Simulation summary

1. 4H-silicon carbide, germanium–fluorine complex (Ge_Si–F_C), 4H polytype, charge 0, spin 1/2, on the hexagonal site of Si and the quasi-cubic site of C, about C1 symmetry, nucleus: F with 1 Si at 1.65 Å, part of the defect, 2.27 Å from the atom with the most spin: hybrid DFT (HSE06) (remark: in a test radical the isotropic part was over 25% off the all-electron value) Fermi contact hyperfine constant for ¹⁹F 152 MHz, ¹⁹F dipolar hyperfine coupling T (A∥ = A_iso + 2T) 14.9 MHz
2. B1 magnesia, vacancy–fluorine complex (Vac_Mg–F_O), charge 0, spin 1/2, about C4v symmetry, nucleus: F with 5 Mg at 2.07 to 2.18 Å, part of the defect, 4.31 Å from the atom with the most spin: r2SCAN on HSE06 geometries (remark: HSE06, which gave the structure, may spread the hole too far; in a test radical the isotropic part was over 25% off the all-electron value) Fermi contact hyperfine constant for ¹⁹F 1.76 MHz, ¹⁹F dipolar hyperfine coupling T (A∥ = A_iso + 2T) 0.90 MHz
3. HfZrO4 (Pc), F on O's site next to Y on Zr's site, polar orthorhombic phase, Hf and Zr in alternate (001) planes, charge -1, spin 1/2, on the O site with 1 Hf and 2 Zr at a mean 2.11 Å, about C1 symmetry, nucleus: F with 1 Zr at 2.19 Å, 1 Hf at 2.21 Å and 1 Y at 2.34 Å, part of the defect, 2.19 Å from the atom with the most spin: r2SCAN on HSE06 geometries (remark: this charge is never the stable one; in a test radical the isotropic part was over 25% off the all-electron value) Fermi contact hyperfine constant for ¹⁹F 5.11 MHz, ¹⁹F dipolar hyperfine coupling T (A∥ = A_iso + 2T) 8.35 MHz
4. monoclinic zirconium dioxide, fluorine–carbon complex (F_O–C_O), charge 0, spin 1/2, on the O site with 4 Zr at a mean 2.21 Å and the O site with 3 Zr at a mean 2.09 Å, about C1 symmetry, nucleus: F with 3 Zr at 2.12 to 2.35 Å, part of the defect, 2.64 Å from the atom with the most spin: PBEsol on HSE06 geometries (remark: this charge is never the stable one; in a test radical the isotropic part was over 25% off the all-electron value) Fermi contact hyperfine constant for ¹⁹F -10.1 MHz, ¹⁹F dipolar hyperfine coupling T (A∥ = A_iso + 2T) 3.17 MHz